Rb2HfP2O8 (P-3) was studied in r2SCAN, where its average Rb Bader charge equals 0.89 e, its average Hf Bader charge equals 2.85 e, its average P Bader charge equals 3.89 e and its average O Bader charge equals -1.55 e.
Al5Cu3Sr (Cmcm) was studied in r2SCAN, where its interband contribution to ε2 at 0.5 eV equals 53, its interband contribution to ε2 at 0.75 eV equals 45, its interband contribution to ε2 at 1 eV equals 44, its interband contribution to ε2 at 1.25 eV equals 32, its interband contribution to ε2 at 1.5 eV equals 30 and its interband contribution to ε2 at 2 eV equals 24.
tetragonal dimagnesium titanate was studied in r2SCAN, where its electron density-of-states effective mass equals 6.1 m₀, its conduction-band effective DOS at 300 K equals 3.8e+20 per cm³, its energy difference between the first and second conduction bands equals 0.02 eV, its hole effective mass mh* equals 4.8 m₀, its hole DOS mass mdh equals 11 m₀ and its Nv at 300 K equals 8.9e+20 per cm³.
Al8TaSc3 (R3m) was studied in r2SCAN (remark: metallic, and in good metals electrons carry most of the heat), where its B/G equals 1.18, its speed of sound (longitudinal) equals 7.41 km/s, its shear sound velocity equals 4.68 km/s, its average sound velocity equals 5.15 km/s, its θD equals 593 K and its lower limit of lattice thermal conductivity equals 1.4 W/m-K.